crystal, case, theory, remark, result
"ZrO2, tetragonal, S.G. P42/nmc, cation sites 3.12% Sr and 3.12% Mo", "stress-free, Zr30SrMoO64 SQS supercell, one configuration", r²SCAN+rVV10, -, volume per cation site 33.96 Å³
polar Pca2₁ phase of HfO2 with 6.25 cat.% Ca and 6.25 cat.% Mo, "zero stress, one Hf28Ca2Mo2O64 SQS supercell, coherent switching, oxygen moving across the cation planes, Pbcm pathway", r²SCAN+rVV10, -, volume per cation site (at the transition state) 32.53 Å³; calculated band gap (at the transition state) 2.14 eV
"Ba-doped m-ZrO2 (P21/c), 3.12 cat% Ba, with 1.56% compensating O vacancies", "in-plane cell vectors of the polar phase's (001) plane scaled by -2% biaxial strain, own orientation of lowest energy, one special quasi-random Zr31BaO63 cell", r²SCAN+rVV10, -, volume per cation site 34.21 Å³; mean in-plane stress (positive if tensile) -8.9 GPa
"Ce-substituted Pca2₁ Hf0.5Zr0.5O2, 12.5% of cation sites", "stress-free, Hf14Zr14Ce4O64 SQS supercell, one configuration", r²SCAN+rVV10, -, volume per cation site 34.50 Å³; mean polar displacement of the anions from their fluorite sites 0.267 Å
monoclinic (P21/c) HfO2 with Al on 6.25% of the cation sites and compensating vacancies on 1.56% of the O sites, "clamped to the polar phase's (111) plane at +3% biaxial strain, in its own lowest orientation, one quasi-random Hf30Al2O63 cell", r²SCAN+rVV10, -, volume per cation site 33.31 Å³; mean in-plane stress (positive if tensile) -0.3 GPa
"Mg+Si co-substituted rocksalt AlN (cation-site fractions: 8.33% Mg, 8.33% Si)", "stress-free, Al40Mg4Si4N48 SQS supercell, one configuration", r²SCAN+rVV10, -, volume per cation site 16.49 Å³
polar o-Hf0.5Zr0.5O2 with 6.25% of the cations replaced by Sc and 1.56% of the O sites left vacant as compensation, "(001) film, +1% biaxial strain, Hf15Zr15Sc2O63 SQS cell, homogeneous polarization switching via the tetragonal phase", r²SCAN+rVV10, -, volume per cation site (at the transition state) 34.00 Å³; calculated band gap (at the transition state) 4.34 eV
polar o-HfO2 with 6.25% of the cations replaced by Mg and 3.12% of the O sites left vacant as compensation, "stress-free, Hf30Mg2O62 SQS supercell, one configuration", r²SCAN+rVV10, -, volume per cation site 33.07 Å³; mean polar displacement of the anions from their fluorite sites 0.249 Å
boron-doped wurtzite GaN (4.17% of cation sites), "(0001) film, εxx = εyy = +3%, single SQS cell (Ga46B2N48), lowest unconstrained switching pathway found, 48 f.u. switched", r²SCAN+rVV10, -, volume per cation site (at the transition state) 23.39 Å³; c/a ratio (at the transition state) 1.580; calculated band gap (at the transition state) 1.99 eV
monoclinic (P21/c) ZrO2 with Gd on 6.25% of the cation sites and compensating vacancies on 1.56% of the O sites, "clamped to the polar phase's (111) plane at +3% biaxial strain, in its own lowest orientation, one quasi-random Zr30Gd2O63 cell", r²SCAN+rVV10, -, volume per cation site 34.91 Å³; mean in-plane stress (positive if tensile) 0.4 GPa
polar orthorhombic Hf0.5Zr0.5O2 (space group Pca2₁), "(001)-oriented film at +3% biaxial strain, single Hf16Zr16O64 special quasirandom structure", r²SCAN+rVV10, -, volume per cation site 34.97 Å³; mean polar displacement of the anions from their fluorite sites 0.245 Å; mean in-plane stress (positive if tensile) 11.6 GPa
ferroelectric orthorhombic (Pca2_1) Hf0.25Zr0.75O2 with 1.56% uncompensated oxygen vacancies (per O site), "stress-free, one Zr24Hf8O63 SQS, homogeneous ferroelectric reversal along the tetragonal-mediated path", r²SCAN+rVV10, -, volume per cation site (at the transition state) 33.72 Å³; calculated band gap (at the transition state) 1.64 eV
boron-doped wurtzite GaN (12.5% of cation sites), "fully relaxed, one Ga42B6N48 SQS, lowest unconstrained polarization switching pathway found for 48 f.u.", r²SCAN+rVV10, -, volume per cation site (at the transition state) 21.53 Å³; c/a ratio (at the transition state) 1.646; calculated band gap (at the transition state) 2.59 eV
"ZrO2 in the polar orthorhombic Pca2_1 structure with La replacing 6.25% and Ce replacing 3.12% of the cations, charge-balanced by vacancies on 1.56% of the O sites", "mechanically free, single SQS configuration Zr29La2CeO63, uniform polarization flip, spacer layers turn polar and polar layers turn into spacers", r²SCAN+rVV10, -, volume per cation site (at the transition state) 34.87 Å³; calculated band gap (at the transition state) 2.52 eV
tetragonal ZrO2 (P42/nmc), "on a (001) polar-phase template at 0% epitaxial strain, each phase in its own minimum-energy orientation", r²SCAN+rVV10, -, volume per cation site 33.87 Å³; mean in-plane stress (positive if tensile) 1.2 GPa
t-phase ZrO2 (P42/nmc) with 3.12% Ca (cation-site basis) and 1.56% compensating O vacancies (O-site basis), "in-plane cell vectors of the polar phase's (111) plane scaled by -1% biaxial strain, own orientation of lowest energy, one special quasi-random Zr31CaO63 cell", r²SCAN+rVV10, -, volume per cation site 33.52 Å³; mean in-plane stress (positive if tensile) -1.0 GPa
scandium-doped wurtzite AlN (50% of cation sites), "(0001) film, εxx = εyy = +2%, single SQS cell (Al24Sc24N48), lowest unconstrained switching pathway found, 48 f.u. switched", r²SCAN+rVV10, -, volume per cation site (at the transition state) 23.00 Å³; c/a ratio (at the transition state) 1.291; calculated band gap (at the transition state) 1.50 eV
polar orthorhombic (Pca21) Hf0.5Zr0.5O2 with La on 6.25% of the cation sites and compensating vacancies on 1.56% of the O sites, "(111) film at +2% biaxial strain, one quasi-random Hf15Zr15La2O63 cell, uniform polarization reversal through the tetragonal structure", r²SCAN+rVV10, the tetragonal structure is distorted, volume per cation site (at the transition state) 34.74 Å³; calculated band gap (at the transition state) 3.80 eV
lutetium-doped wurtzite AlN (8.33% of cation sites), "zero external stress, single Al44Lu4N48 SQS cell, concerted ferroelectric switching via layered hexagonal geometry", r²SCAN+rVV10, -, volume per cation site (at the transition state) 20.48 Å³; c/a ratio (at the transition state) 1.291; calculated band gap (at the transition state) 3.45 eV
"Hf0.5Zr0.5O2 in the polar orthorhombic Pca2_1 structure with Gd replacing 3.12% and Sc replacing 3.12% of the cations, charge-balanced by vacancies on 1.56% of the O sites", "fully relaxed, one Hf15Zr15GdScO63 SQS, lowest unconstrained polarization switching pathway found for 32 f.u.", r²SCAN+rVV10, 4f levels left out, volume per cation site (at the transition state) 33.65 Å³; calculated band gap (at the transition state) 4.27 eV
polar Pca2₁ phase of HfO2 with 12.5 cat.% Ga and 12.5 cat.% Nb, "mechanically free, single SQS configuration Hf24Ga4Nb4O64, uniform polarization flip, spacer layers turn polar and polar layers turn into spacers", r²SCAN+rVV10, -, volume per cation site (at the transition state) 34.08 Å³; calculated band gap (at the transition state) 3.71 eV
polar Pca2₁ phase of Hf0.5Zr0.5O2 with 6.25 cat.% Ge and 6.25 cat.% Ti, "stress-free, Hf14Zr14Ge2Ti2O64 SQS supercell, one configuration", r²SCAN+rVV10, -, volume per cation site 33.17 Å³; mean polar displacement of the anions from their fluorite sites 0.227 Å
"Ti-substituted Pca2₁ Hf0.5Zr0.5O2, 6.25% of cation sites", "(001) film, εxx = εyy = +3%, single SQS cell (Hf15Zr15Ti2O64), lowest unconstrained switching pathway found, 32 f.u. switched", r²SCAN+rVV10, -, volume per cation site (at the transition state) 34.82 Å³; calculated band gap (at the transition state) 3.51 eV
"In-doped layered hexagonal Al0.83Sc0.17N (8.33% of cation sites, layers held flat)", "stress-free, Al36Sc8In4N48 SQS supercell, one configuration", r²SCAN+rVV10, -, volume per cation site 21.42 Å³; c/a ratio 1.265
lutetium-doped wurtzite AlN (33.3% of cation sites), "(0001) layer under equibiaxial strain of -3%, one Al32Lu16N48 special quasi-random cell, domain-wall-free polarity inversion through the h-BN-like layered structure", r²SCAN+rVV10, -, volume per cation site (at the transition state) 22.80 Å³; c/a ratio (at the transition state) 1.589; calculated band gap (at the transition state) 2.61 eV
polar orthorhombic (Pca21) ZrO2 with N on 3.12% of the anion sites and compensating vacancies on 1.56% of the O sites, "(001) film at +2% biaxial strain, Zr32O61N2 cell", r²SCAN+rVV10, -, volume per cation site 34.98 Å³; mean polar displacement of the anions from their fluorite sites 0.252 Å; mean in-plane stress (positive if tensile) 8.1 GPa
polar orthorhombic HfO2 (space group Pca2₁), "on a (111) polar-phase template at +2% epitaxial strain, each phase in its own minimum-energy orientation", r²SCAN+rVV10, -, volume per cation site 33.88 Å³; mean in-plane stress (positive if tensile) 7.1 GPa
cadmium-doped wurtzite ZnO (16.7% of cation sites), "zero external stress, single Zn40Cd8O48 SQS cell, concerted ferroelectric switching via layered hexagonal geometry", r²SCAN+rVV10, -, volume per cation site (at the transition state) 23.67 Å³; c/a ratio (at the transition state) 1.301; calculated band gap (at the transition state) 1.07 eV
"Er-doped layered hexagonal GaN (25% of cation sites, layers held flat)", "stress-free, Ga36Er12N48 SQS supercell, one configuration", r²SCAN+rVV10, -, volume per cation site 24.70 Å³; c/a ratio 1.365
layered hexagonal (held flat) AlN with Zn on 6.25% of the cation sites and W on 2.08% of the cation sites, "stress-free, one quasi-random Al44Zn3WN48 cell", r²SCAN+rVV10, -, volume per cation site 19.75 Å³; c/a ratio 1.269
polar o-HfO2 with 12.5% of the cations replaced by Sm and 3.12% of the O sites left vacant as compensation, "stress-free, Hf28Sm4O62 SQS supercell, one configuration", r²SCAN+rVV10, -, volume per cation site 34.22 Å³; mean polar displacement of the anions from their fluorite sites 0.245 Å
AlN in the NaCl (B1) structure containing 16.7% gadolinium on the metal sites, "stress-free, Al40Gd8N48 SQS supercell, one configuration", r²SCAN+rVV10, -, volume per cation site 19.43 Å³